First-principles data

Compound & Symmetry & Method & Remark & ΔE_f [eV atom⁻¹] \\
\hline
Fe2PtPd & I4/mmm & LDA & doubtful: it includes the strain energy of another functional's geometry & -0.09 \\